Calculated properties

1. CuRb5O2Te (P4/mmm, no. 123): HSE06 hybrid DFT optical absorption threshold at 10 per micron 3.839 eV, reflectivity R(λ = 589 nm) 9.049 %, optical constant n at 589 nm 1.861, Im(ñ) at 589 nm 0.000, optical constant n at 193 nm 1.805, Im(ñ) at 193 nm 1.143
2. Al2Ga2TeSeS2 (Cm): r2SCAN+D3(BJ) optical absorption threshold at 10 per micron 2.971 eV, reflectivity R(λ = 589 nm) 23.90 %, optical constant n at 589 nm 2.912, Im(ñ) at 589 nm 0.045, optical constant n at 193 nm 1.964, Im(ñ) at 193 nm 2.500
3. orthorhombic CaZrO3 (Pnma): HSE06 hybrid DFT optical absorption threshold at 10 per micron 5.997 eV, reflectivity R(λ = 589 nm) 11.21 %, optical constant n at 589 nm 2.007, Im(ñ) at 589 nm 0.000, optical constant n at 193 nm 2.812, Im(ñ) at 193 nm 0.425 [experiment: refractive index = 2.05 (orthorhombic perovskite, at 589 nm, least principal value)]
4. Bi2LiNa5O8 (Cmmm, no. 65): GGA-PBEsol (remark: doubtful: it relaxed to a cell whose proportions differ from the given one's by over 8%) optical absorption threshold at 10 per micron 1.996 eV, reflectivity R(λ = 589 nm) 20.55 %, optical constant n at 589 nm 2.518, Im(ñ) at 589 nm 0.547, optical constant n at 193 nm 1.675, Im(ñ) at 193 nm 1.183
5. Zn4STe3 (Cm): r2SCAN meta-GGA optical absorption threshold at 10 per micron 3.037 eV, reflectivity R(λ = 589 nm) 24.48 %, optical constant n at 589 nm 2.955, Im(ñ) at 589 nm 0.090, optical constant n at 193 nm 1.822, Im(ñ) at 193 nm 2.244
6. cadmium(II) oxide (CdO) (Pm-3n, no. 223), v_O^× defect, periodic cell with 24 atoms: GGA-PBEsol optical absorption threshold at 10 per micron 1.221 eV, reflectivity R(λ = 589 nm) 21.66 %, optical constant n at 589 nm 1.954, Im(ñ) at 589 nm 1.118, optical constant n at 193 nm 1.661, Im(ñ) at 193 nm 0.626
7. Sc4Si3GeO14 (R-3m, no. 166): GGA-PBEsol optical absorption threshold at 10 per micron 4.693 eV, reflectivity R(λ = 589 nm) 14.28 %, optical constant n at 589 nm 2.215, Im(ñ) at 589 nm 0.000, optical constant n at 193 nm 2.521, Im(ñ) at 193 nm 1.158
8. AgH4WNS4 (I-4): mBJ optical absorption threshold at 10 per micron 2.286 eV, reflectivity R(λ = 589 nm) 25.13 %, optical constant n at 589 nm 3.010, Im(ñ) at 589 nm 0.029, optical constant n at 193 nm 1.803, Im(ñ) at 193 nm 1.146
9. Sn4Ir4Ti4Li3Na (P-43m, no. 215): r2SCAN meta-GGA optical absorption threshold at 10 per micron 1.713 eV, reflectivity R(λ = 589 nm) 56.41 %, optical constant n at 589 nm 6.075, Im(ñ) at 589 nm 2.385, optical constant n at 193 nm 1.820, Im(ñ) at 193 nm 2.121
10. Ge4SeTe3 (Pm, no. 6): GW (G0W0 from HSE06) (remark: doubtful) optical absorption threshold at 10 per micron 0.658 eV, reflectivity R(λ = 589 nm) 69.97 %, optical constant n at 589 nm 3.916, Im(ñ) at 589 nm 5.291, optical constant n at 193 nm 1.022, Im(ñ) at 193 nm 2.182
11. AgScSrSe3 (Cmcm, no. 63): HSE06 hybrid DFT optical absorption threshold at 10 per micron 2.895 eV, reflectivity R(λ = 589 nm) 25.27 %, optical constant n at 589 nm 3.020, Im(ñ) at 589 nm 0.075, optical constant n at 193 nm 2.092, Im(ñ) at 193 nm 1.528
12. SnSiC4N8 (P-43m, no. 215): GGA-PBEsol optical absorption threshold at 10 per micron 4.601 eV, reflectivity R(λ = 589 nm) 6.781 %, optical constant n at 589 nm 1.704, Im(ñ) at 589 nm 0.000, optical constant n at 193 nm 0.934, Im(ñ) at 193 nm 1.008
13. NbTa3Sc4O16 (C2, no. 5): GGA-PBEsol optical absorption threshold at 10 per micron 3.965 eV, reflectivity R(λ = 589 nm) 18.02 %, optical constant n at 589 nm 2.476, Im(ñ) at 589 nm 0.000, optical constant n at 193 nm 1.954, Im(ñ) at 193 nm 1.681
14. Sc2TaNbO8 (P2): r2SCAN meta-GGA optical absorption threshold at 10 per micron 4.288 eV, reflectivity R(λ = 589 nm) 15.81 %, optical constant n at 589 nm 2.321, Im(ñ) at 589 nm 0.000, optical constant n at 193 nm 2.334, Im(ñ) at 193 nm 1.558
15. SnHfLi4Na4O8 (P-1, no. 2): HSE12 optical absorption threshold at 10 per micron 5.843 eV, reflectivity R(λ = 589 nm) 6.462 %, optical constant n at 589 nm 1.682, Im(ñ) at 589 nm 0.000, optical constant n at 193 nm 1.985, Im(ñ) at 193 nm 0.265
16. Ag2SiSTe2 (Cmc21): MN12-SX optical absorption threshold at 10 per micron 2.391 eV, reflectivity R(λ = 589 nm) 29.81 %, optical constant n at 589 nm 3.404, Im(ñ) at 589 nm 0.055, optical constant n at 193 nm 2.103, Im(ñ) at 193 nm 1.827
17. Rb2Tl4TaNbSe8 (P-42m): r2SCAN meta-GGA optical absorption threshold at 10 per micron 2.700 eV, reflectivity R(λ = 589 nm) 24.32 %, optical constant n at 589 nm 2.946, Im(ñ) at 589 nm 0.000, optical constant n at 193 nm 1.351, Im(ñ) at 193 nm 1.696
18. InZnNO (Pca2_1, no. 29): N12-SX optical absorption threshold at 10 per micron 1.982 eV, reflectivity R(λ = 589 nm) 19.00 %, optical constant n at 589 nm 2.395, Im(ñ) at 589 nm 0.548, optical constant n at 193 nm 2.334, Im(ñ) at 193 nm 1.019
19. Sn2Ge2SeTe3 (Cm, no. 8): GGA-PBEsol optical absorption threshold at 10 per micron 0.717 eV, reflectivity R(λ = 589 nm) 75.02 %, optical constant n at 589 nm 3.352, Im(ñ) at 589 nm 5.894, optical constant n at 193 nm 1.089, Im(ñ) at 193 nm 1.951
20. Sr2GeAs2 (P2_1/c, no. 14): mBEEF optical absorption threshold at 10 per micron 1.467 eV, reflectivity R(λ = 589 nm) 34.67 %, Im(ñ) at 589 nm 1.010, optical constant n at 193 nm 1.445, Im(ñ) at 193 nm 1.947
21. Cu2ZnGa2S5 (Cm): r2SCAN meta-GGA optical absorption threshold at 10 per micron 2.616 eV, reflectivity R(λ = 589 nm) 24.23 %, optical constant n at 589 nm 2.909, Im(ñ) at 589 nm 0.277, optical constant n at 193 nm 2.666, Im(ñ) at 193 nm 1.758
22. Rh2P2SeS (P2_1, no. 4): r2SCAN meta-GGA optical absorption threshold at 10 per micron 1.941 eV, reflectivity R(λ = 589 nm) 51.71 %, optical constant n at 589 nm 5.819, Im(ñ) at 589 nm 1.305, optical constant n at 193 nm 1.631, Im(ñ) at 193 nm 2.254
23. Al3Ga2P5 (Cm, no. 8): r2SCAN meta-GGA optical absorption threshold at 10 per micron 3.462 eV, reflectivity R(λ = 589 nm) 26.88 %, optical constant n at 589 nm 3.153, Im(ñ) at 589 nm 0.000, optical constant n at 193 nm 1.603, Im(ñ) at 193 nm 3.047
24. Bi2La2O4IBr3 (I4mm, no. 107): GW (G0W0 from r2SCAN) optical absorption threshold at 10 per micron 4.941 eV, reflectivity R(λ = 589 nm) 14.90 %, optical constant n at 589 nm 2.257, Im(ñ) at 589 nm 0.000, optical constant n at 193 nm 3.028, Im(ñ) at 193 nm 1.345